Calculated properties

compound, space group, case, experiment, method, remark, result
ZrCu, Pm-3m, -, "ZrCu (amorphous): shear modulus = 28.7 GPa (ultrasonic velocity), Young's modulus = 85.3 GPa (293 K)", PW91, -, DOS near EF (about ±0.2 eV) 1.390 states/eV per atom; Fermi velocity averaged over the Fermi surface 2.943 10⁵ m/s; G_VRH 30.63 GPa; modulus of elasticity (Hill average) 85.05 GPa; elastic stiffness c11 146.3 GPa; elastic stiffness c12 117.4 GPa
TiCo2Hg, Fm-3m, -, -, r2SCAN meta-GGA, doubtful, DOS near EF (about ±0.2 eV) 0.344 states/eV per atom
half-Heusler MgCuBi, F-43m, "+2.25% (110) biaxial strain, out-of-plane dimension fixed", -, DFT (PBEsol), -, DOS near EF (about ±0.2 eV) 0.211 states/eV per atom; Fermi velocity averaged over the Fermi surface 7.551 10⁵ m/s; ΔE vs. the undeformed cell 9.288 meV per atom; mean in-plane stress (negative in compression) 2.980 GPa
TiWCN, P3m1, -, -, rSCAN, -, DOS near EF (about ±0.2 eV) 0.138 states/eV per atom; near-EF spin polarization -28.23 %; largest atomic spin magnetic moment 0.560 μB